harmonic transition-state theory on optB88-vdW//rev-vdW-DF2 run on elementary step (CH₃)₃CNH₂* → CH₃C(CH₂)(CH₃)NH₂* + H* on O-covered Ru(0001) with 9.8 preadsorbed O atoms per nm², in-plane cell area 1.02 nm² (remark: the same calculation in rev-vdW-DF2 missed its lab check on clean surfaces' barriers; any barrier to entering the layer is left out; may be too fast, as any rise to the separated fragments isn't counted) finished: log10 of the reactive sticking coefficient at 300 °C, neglecting site blocking by the layer = 0.0
harmonic transition-state theory on RPBE//rev-vdW-DF2 run on the reaction Ir(CH2CHCH2)(CO)3* → Ir(CO)3* + CH2CHCH2* on Ir(111) precovered with 5.6 NH per nm², 1.61 nm² cell (remark: the layer has a lower arrangement that the search missed; the barrier may be far too high, as the path may not begin at the reactant's lowest pose; the layer rearranges into a higher form than its reference, and a lower one may exist; the search may have missed a lower arrangement of the layer; the barrier may be far too high, as the top wasn't joined to the reactant; no saddle, as the path falls straight to the products; may be too fast, as any rise to the separated fragments isn't counted) finished: log10 of the reactive sticking coefficient at 300 °C, neglecting site blocking by the layer = -13.3
harmonic transition-state theory on rev-vdW-DF2 run on the reaction Rh(CH2CHCHCH2)(Cp)* → Rh(CH2CHCCH2)(Cp)* + H* on Rh(111) precovered with 12.7 H per nm², 1.57 nm² cell (remark: this method missed its lab check on clean surfaces' barriers; the barrier may be too high, as the path starts above the reactants' lowest state; may be too fast, as any rise to the separated fragments isn't counted) finished: log10 of the reactive sticking coefficient at 300 °C, neglecting site blocking by the layer = -1.5
harmonic transition-state theory on optB88-vdW//rev-vdW-DF2 run on the reaction Ru(chd)(CO)3* → Ru(cyclo[CH2CHCHCHCHCH])(CO)3* + H* on Al-terminated RuAl(100) precovered with 16.1 H per nm², 1.61 nm² cell, chd: 1,3-cyclohexadiene (remark: the same calculation in rev-vdW-DF2 missed its lab check on clean surfaces' barriers; any barrier to entering the layer is left out; may be too fast, as any rise to the separated fragments isn't counted) finished: log10 of the reactive sticking coefficient at 300 °C, neglecting site blocking by the layer = 0.0
harmonic transition-state theory on r2SCAN+rVV10//rev-vdW-DF2 run on surface dissociation of HI* to H* + I* on Mo(321) precovered by iodine (6.3 atoms nm⁻²), in-plane cell area 1.11 nm² (remark: the same calculation in rev-vdW-DF2 missed its lab check on clean surfaces' barriers; any barrier to entering the layer is left out) finished: log10 of the reactive sticking coefficient at 300 °C, neglecting site blocking by the layer = 0.0
harmonic transition-state theory on optB88-vdW//rev-vdW-DF2 run on dissociation of adsorbed Si₃H₈ into adsorbed SiH₃SiH₂SiH₂ and H on PF₃-precovered Ni/Si-terminated NiSi(111) (2.6 PF₃/nm²), in-plane cell area 1.16 nm² (remark: the same calculation in rev-vdW-DF2 missed its lab check on clean surfaces' barriers; any barrier to entering the layer is left out) finished: log10 of the reactive sticking coefficient at 300 °C, neglecting site blocking by the layer = -2.2
harmonic transition-state theory on r2SCAN+rVV10//rev-vdW-DF2 run on reaction SiH₃N(CH₃)₂* → N(CH₃)₂* + SiH₃* on the Co/Si termination of CoSi(100) precovered by iPr-amd at 1.3 per nm², 1.56 nm² cell, iPr-amd: N,N'-diisopropylacetamidinate (remark: the same calculation in rev-vdW-DF2 missed its lab check on clean surfaces' barriers; the program warned about an electronic state; only an estimate, as no saddle converged; the slab's lower magnetic state isn't used; may be too fast, as any rise to the separated fragments isn't counted) finished: log10 of the reactive sticking coefficient at 300 °C, neglecting site blocking by the layer = -3.3
harmonic transition-state theory on RPBE//rev-vdW-DF2 run on reaction Co(iPr-dad)2* → Co(CH3CH(CH3)NCHCNCH(CH3)CH3)(iPr-dad)* + H* on Si-terminated CoSi2(111) precovered with 6.1 Co per nm², 1.49 nm² cell, iPr-dad: 1,4-diisopropyl-1,4-diazabutadiene (remark: may be too fast, as any rise to the separated fragments isn't counted) finished: log10 of the reactive uptake coefficient per gas-surface collision at T = 300 °C = -12.0